Calculated properties

At the PET-OMat-S (machine-learned potential) level, PbV2O6 in Pnma (+1.2% shear strain between [001] and [010]) shows an energy relative to the unstrained structure of 0.244 meV/atom and a shear stress of 0.499 GPa.

At the PBEsol level, PdSi in P213, No. 198 shows a N(E) within ~0.2 eV of E_F of 0.322 states/eV per atom.

According to PBE+D3(BJ), LiSe2O2Cl in Imm2 has a minimum optical phonon frequency ω_min at the Γ point (imaginary modes negative) of -58.86 cm-1.

At the PBE level, Ba2Pd4PAs3 in P4mm (+2% biaxial strain in the (110) plane) shows a lattice parameter a of 4.367 Å, a c-axis lattice parameter of 11.93 Å, a density ρ of 6.985 g/cm^3, an average nearest-neighbour interatomic distance of 2.704 Å, a shortest bond length from P to its first coordination sphere of 2.449 Å and a maximum first-shell bond length around phosphorus of 2.545 Å.

At the LDA level, Na2ZnSiSe4 in P-3m1 (remark: doubtful: it includes the strain energy of another functional's geometry) shows a formation energy of -0.36 eV per atom.

Experimentally, Ni (Fm-3m) at ambient pressure has a saturation moment per atom of 0.6 μB (bulk value). At the PBEsol level, fcc Ni (at 12 GPa) shows a total magnetic moment per atom of 0.62 μB per atom.

At the PBEsol level, hexagonal Li3P in P63/mmc, No. 194 (biaxially strained by +3% in the (0001) plane) shows a minimum optical phonon frequency ω_min at the Γ point (imaginary modes negative) of 119.2 cm-1.

According to PBEsol, DyAlO3 in R-3c, No. 167 (at the lattice parameters of PrAlO3) has an average nearest-neighbour interatomic distance of 1.981 Å and a Dy-site bond length averaged over the 12 nearest neighbours of 2.659 Å.

At the PBE level, ZrTiPdSi3 in Amm2, No. 38 shows a volume per atom of 16.2 Å^3/atom.

At the r²SCAN level, MoReS3Se in Pm, No. 6 shows a N(E) within ~0.4 eV of E_F of 0.397 states/eV per atom.

At the PBEsol level, TiIrCo2 in P4/mmm, No. 123 (biaxially strained by +0.5% in the (110) plane) shows a N(E) within ~0.2 eV of E_F of 1.089 states/eV per atom, a ⟨v_F⟩ of 3.031 10⁵ m/s, an energy relative to the unstrained structure of 0.870 meV/atom and an average in-plane stress (tensile positive) of 2.599 GPa.

At the PBEsol level, Ti2IrNiSi4 in Pm, No. 6 shows a formation energy of -0.54 eV per atom.